DFT results

tetragonal Y$_2$PdZn$_4$Ga$_3$ (P$\bar{4}$m2, no. 115) / r²SCAN / occupation n_4s per Ga atom 1.4 / centroid of the occupied Ga 4s PDOS (E$_F$ = 0) -6.83 eV / occupation n_4p per Ga atom 3.1 / centroid of the occupied Ga 4p PDOS (E$_F$ = 0) -2.80 eV
trigonal RbNi$_2$Te$_3$ (P$\bar{3}$m1, no. 164) / r²SCAN+rVV10 / occupation n_4p per Rb atom 6.0 / normalized first moment of the occupied Rb 4p projected density of states about the VBM -11.92 eV / occupation n_3d per Ni atom 8.9 / normalized first moment of the occupied Ni 3d projected density of states about the VBM -1.77 eV / occupation n_5s per Te atom 1.8 / normalized first moment of the occupied Te 5s projected density of states about the VBM -11.51 eV
tetragonal LaPd$_2$Ge$_3$ (I4/mmm, no. 139) / r²SCAN / occupation n_5d per La atom 2.1 / centroid of the occupied La 5d PDOS (E$_F$ = 0) -2.50 eV / occupation n_4f per La atom 0.2 / centroid of the occupied La 4f PDOS (E$_F$ = 0) -2.02 eV / occupation n_4d per Pd atom 9.2 / centroid of the occupied Pd 4d PDOS (E$_F$ = 0) -3.72 eV
K2Sm2USe6 (C2/m) / r²SCAN+rVV10 / occupation n_3p per K atom 6.0 / normalized first moment of the occupied K 3p projected density of states about the VBM -13.81 eV / occupation n_5d per Sm atom 1.8 / occupation n_6d per U atom 2.3 / occupation n_5f per U atom 2.9 / normalized first moment of the occupied U 5f projected density of states about the VBM -0.60 eV
Zn4InSn (F-43m) / r²SCAN / occupation n_3d per Zn atom 10 / centroid of the occupied Zn 3d PDOS (E$_F$ = 0) -7.94 eV / occupation n_5s per In atom 1.6 / centroid of the occupied In 5s PDOS (E$_F$ = 0) -5.07 eV / occupation n_5p per In atom 2.6 / centroid of the occupied In 5p PDOS (E$_F$ = 0) -4.16 eV
monoclinic Fe$_2$V$_4$O$_{13}$ (P2$_1$/c, no. 14) / r²SCAN+U / occupation n_3d per Fe atom 5.5 / normalized first moment of the occupied Fe 3d projected density of states about the VBM -5.55 eV / occupation n_3d per V atom 2.9 / normalized first moment of the occupied V 3d projected density of states about the VBM -3.22 eV / occupation n_2p per O atom 4.8 / normalized first moment of the occupied O 2p projected density of states about the VBM -2.30 eV
ScRh4Sn2 (R-3m) / r²SCAN / occupation n_3d per Sc atom 1.8 / centroid of the occupied Sc 3d PDOS (E$_F$ = 0) -2.90 eV / occupation n_4d per Rh atom 8.5 / centroid of the occupied Rh 4d PDOS (E$_F$ = 0) -2.36 eV / occupation n_5s per Sn atom 1.3 / centroid of the occupied Sn 5s PDOS (E$_F$ = 0) -8.22 eV
K3Bi2ScSe6 (C2/m) / r²SCAN+rVV10 / occupation n_4p per Se atom 4.9 / normalized first moment of the occupied Se 4p projected density of states about the VBM -1.74 eV
C₃H₉AlCl₃P (No. 11) / r²SCAN+rVV10 / occupation n_3p per Al atom 1.5 / occupation n_2p per C atom 3.6 / normalized first moment of the occupied C 2p projected density of states about the VBM -3.58 eV / occupation n_3p per P atom 2.9 / occupation n_1s per H atom 0.7 / normalized first moment of the occupied H 1s projected density of states about the VBM -5.08 eV
rhombohedral Co$_2$AuGe$_4$ (R$\bar{3}$m, no. 166) / r²SCAN / occupation n_3d per Co atom 8.0 / centroid of the occupied Co 3d PDOS (E$_F$ = 0) -1.76 eV / occupation n_5d per Au atom 9.5 / centroid of the occupied Au 5d PDOS (E$_F$ = 0) -5.06 eV / occupation n_4s per Ge atom 1.5 / centroid of the occupied Ge 4s PDOS (E$_F$ = 0) -8.91 eV
monoclinic La$_2$Co$_2$Al (C2/c, no. 15) / r²SCAN / occupation n_3p per Al atom 2.2 / centroid of the occupied Al 3p PDOS (E$_F$ = 0) -2.07 eV
triclinic C$_{12}$H$_{15}$Cl$_2$CoN$_4$O (P$\bar{1}$, no. 2) / r²SCAN+rVV10 / occupation n_2p per N atom 3.7 / normalized first moment of the occupied N 2p projected density of states about the VBM -4.94 eV / occupation n_1s per H atom 0.6 / normalized first moment of the occupied H 1s projected density of states about the VBM -5.86 eV / occupation n_3p per Cl atom 5.6 / normalized first moment of the occupied Cl 3p projected density of states about the VBM -1.06 eV
Na4Ce3NpS8 (R-3m) / r²SCAN / occupation n_3p per S atom 4.8 / normalized first moment of the occupied S 3p projected density of states about the VBM -3.22 eV
orthorhombic Sr$_2$OIF (Cmme, no. 67) / r²SCAN+rVV10 / occupation n_2p per O atom 5.4 / normalized first moment of the occupied O 2p projected density of states about the VBM -0.63 eV / occupation n_5p per I atom 5.7 / normalized first moment of the occupied I 5p projected density of states about the VBM -2.11 eV / occupation n_2p per F atom 5.8 / normalized first moment of the occupied F 2p projected density of states about the VBM -4.24 eV
Cu2MnSn (Fm-3m) / r²SCAN / occupation n_5p per Sn atom 3.6 / centroid of the occupied Sn 5p PDOS (E$_F$ = 0) -4.27 eV
monoclinic Na$_3$Tl$_3$PdBr$_8$ (C2/m, no. 12) / r²SCAN+rVV10 / occupation n_6s per Tl atom 1.9 / normalized first moment of the occupied Tl 6s projected density of states about the VBM -3.76 eV / occupation n_6p per Tl atom 0.8 / occupation n_4d per Pd atom 8.9 / normalized first moment of the occupied Pd 4d projected density of states about the VBM -1.84 eV / occupation n_4p per Br atom 5.5